DFT results

dissociative attachment process e + BHFCl → H⁻ + BFCl in the gas phase / r2SCAN-D4//ωB97X-D3(BJ) (remark: not checked against measurements) / thermochemical threshold E$_{th}$(0 K): 3.61 eV
the gas-phase dissociative ionization e⁻ + GeCl3(NEtMe) → GeCl2(NEtMe)⁺ + Cl + 2 e⁻ / r2SCAN-D4//ωB97X-D3(BJ) (remark: not checked against measurements) / thermochemical threshold E$_{th}$(0 K): 11.03 eV
gas-phase dissociative ionization e⁻ + GaH3(py) → GaH3⁺ (as loosely held pieces) + pyridine + 2 e⁻, py: pyridine / r2SCAN-D4//ωB97X-D3(BJ) (remark: not checked against measurements) / thermochemical threshold E$_{th}$(0 K): 11.17 eV
gas-phase dissociative electron attachment e⁻ + dmbd → CH3C(CH2)C(CH2)2⁻ + H, parent molecule: 2,3-dimethyl-1,3-butadiene / B2GP-PLYP-D3(BJ)//ωB97X-D3(BJ) (remark: not checked against measurements) / thermochemical threshold E$_{th}$(0 K): 3.15 eV
the gas-phase ion-pair formation e⁻ + MoF4Cl → MoF4⁺ + Cl⁻ + e⁻ / ωB97M-V//ωB97X-D3(BJ) (remark: not checked against measurements) / thermochemical threshold E$_{th}$(0 K): 8.54 eV
process e⁻ + Ru(CO)$_{2}$(N$_{2}$) → Ru(CO)(N$_{2}$)⁻ + CO (DEA, gas phase) / B2GP-PLYP-D3(BJ)//ωB97X-D3(BJ) (remark: not checked against measurements) / thermochemical threshold E$_{th}$(0 K): 0.50 eV
the gas-phase ion-pair formation e⁻ + Hf(NH2)4 → Hf(NH2)3⁺ + NH2⁻ + e⁻ / B2GP-PLYP-D3(BJ)//ωB97X-D3(BJ) (remark: not checked against measurements) / thermochemical threshold E$_{th}$(0 K): 9.73 eV
electron-impact cracking of C$_{2}$F$_{5}$I gas to CF$_{2}$I⁺ + CF$_{3}$ + 2e⁻, parent molecule: pentafluoroiodoethane / r2SCAN-D4//ωB97X-D3(BJ) / thermochemical threshold E$_{th}$(0 K): 11.67 eV
the gas-phase dissociative ionization e⁻ + IrCp(CO)(PH3) → IrCp(PH3)⁺ + CO + 2 e⁻ / PBE0-D3(BJ)//ωB97X-D3(BJ) (remark: not checked against measurements) / thermochemical threshold E$_{th}$(0 K): 9.37 eV
gas-phase dissociative ionization e⁻ + WCl5(OiPr) → WCl5⁺ + OiPr + 2 e⁻ / ωB97M-V//ωB97X-D3(BJ) (remark: not checked against measurements) / thermochemical threshold E$_{th}$(0 K): 11.56 eV
gas-phase ion-pair formation e⁻ + InMe2(NSi2H6) → InMe2⁺ + NSi2H6⁻ + e⁻ / ωB97M-V//ωB97X-D3(BJ) (remark: not checked against measurements) / thermochemical threshold E$_{th}$(0 K): 6.55 eV
dissociative attachment of a free electron to BCl(NH$_{2}$)$_{2}$ (gas phase, products B(NH$_{2}$)$_{2}$⁻ and Cl) / B2GP-PLYP-D3(BJ)//ωB97X-D3(BJ) (remark: not checked against measurements) / thermochemical threshold E$_{th}$(0 K): 5.26 eV
the gas-phase ion-pair formation e⁻ + OsO2F → OsO2⁺ + F⁻ + e⁻ / r2SCAN-D4//ωB97X-D3(BJ) (remark: not checked against measurements) / thermochemical threshold E$_{th}$(0 K): 11.72 eV
dissociative attachment of a free electron to FeF$_{2}$(CO)$_{3}$ (gas phase, products FeF(CO)$_{3}$⁻ and F) / ωB97M-V//ωB97X-D3(BJ) (remark: not checked against measurements; spin-contaminated) / thermochemical threshold E$_{th}$(0 K): 2.16 eV
electron-induced heterolysis SnCl$_{2}$(OH) → SnCl$_{2}$⁺ + OH⁻ in the gas phase / B2GP-PLYP-D3(BJ)//ωB97X-D3(BJ) (remark: not checked against measurements) / thermochemical threshold E$_{th}$(0 K): 10.00 eV
process e⁻ + Ni(CO)$_{2}$ → Ni(CO)⁻ + CO (DEA, gas phase) / B2GP-PLYP-D3(BJ)//ωB97X-D3(BJ) (remark: not checked against measurements) / thermochemical threshold E$_{th}$(0 K): 1.38 eV